First-principles data

When Zr₅AgGe₃ (No. 193) is calculated with r²SCAN, the reflectance (450 nm) is 44 %, the reflectance (550 nm) is 52 %, the reflectance (633 nm) is 52 % and the reflectance (650 nm) is 52 %.
We ran r²SCAN on CrZn₁₂ (No. 139) and found that its reflectance (450 nm) is 73 %, its reflectance (550 nm) is 70 %, its reflectance (633 nm) is 67 % and its reflectance (650 nm) is 67 %.
We ran r²SCAN on Y₂RuPt₃Ge₄ (No. 115) and found that its reflectance (450 nm) is 43 %, its reflectance (550 nm) is 51 %, its reflectance (633 nm) is 57 % and its reflectance (650 nm) is 58 %.
When Mg₄Pd₂Ag (No. 166) is calculated with r²SCAN, the reflectance (450 nm) is 56 %, the reflectance (550 nm) is 80 %, the reflectance (633 nm) is 83 % and the reflectance (650 nm) is 83 %.
When YTiC2 (P63/mmc) is calculated with r²SCAN, the reflectance (450 nm) is 27 %, the reflectance (550 nm) is 30 %, the reflectance (633 nm) is 34 % and the reflectance (650 nm) is 36 %.
When Ba₂NiRuO₆ (No. 225) is calculated with r2SCAN+U, the reflectance (450 nm) is 37 %, the reflectance (550 nm) is 33 %, the reflectance (633 nm) is 32 % and the reflectance (650 nm) is 31 %.
We ran r²SCAN on Mn₃Fe₅ (No. 65) and found that its reflectance (450 nm) is 53 %, its reflectance (550 nm) is 60 %, its reflectance (633 nm) is 59 % and its reflectance (650 nm) is 59 %.
When Ni₅Zn₃ (No. 65) is calculated with r²SCAN, the reflectance (450 nm) is 52 %, the reflectance (550 nm) is 63 %, the reflectance (633 nm) is 64 % and the reflectance (650 nm) is 65 %.